## Li1 Mg2 Ni1 in Fm-3m, no. 225
DFT (LDA) results
bulk modulus: 71 GPa

## Ag1 Au1 Cs2 Te2 in P-6m2, no. 187
LDA+SOC results
bulk modulus: 34 GPa

## CuAuSn6 in R-3
DFT-PBEsol results
bulk modulus: 66 GPa

## Co10 Mo1 Ti1 in R-3, no. 148
SevenNet-l3i5 (machine-learned potential) results
bulk modulus: 195 GPa

## Co10 Mo1 Ta1 in R-3, no. 148
SevenNet-l3i5 (machine-learned potential) results
bulk modulus: 207 GPa

## Ge2 Ta1 Ti6 in P-62m, no. 189
DFT-r2SCAN results
bulk modulus: 126 GPa

## Fe5 Ga1 Sn2 in I4/mmm, no. 139
DFT (LDA) results
remark: doubtful: it relaxed to a cell whose proportions differ from the given one's by over 8%
bulk modulus: 213 GPa

## Nb1 O6 Pb2 Sc1 in Amm2, no. 38
MACE-MPA-0 (machine-learned potential) results
bulk modulus: 93 GPa

## Nb1 S1 in P4/nmm, no. 129
SevenNet-0 (machine-learned potential) results
bulk modulus: 80 GPa

## CsGeO6I in P312
DFT-PBEsol results
bulk modulus: 58 GPa

## L21 TiCo2Ga
AM05 results
bulk modulus: 201 GPa

## Mg3BN3 in P4/mmm
DFT-PBEsol results
bulk modulus: 121 GPa

## Sr2AsBr in R-3m
HISS results
bulk modulus: 30 GPa

## Co1 Cu2 Ni4 in C2/m, no. 12
DFT-PBEsol results
bulk modulus: 212 GPa

## Au1 Pd2 Te6 in P-31m, no. 162
PET-OMAD-S (machine-learned potential) results
bulk modulus: 73 GPa

## Ca2 Co2 Cu1 in Immm, no. 71
SevenNet-l3i5 (machine-learned potential) results
remark: doubtful: it relaxed to a cell whose proportions differ from the given one's by over 8%
bulk modulus: 59 GPa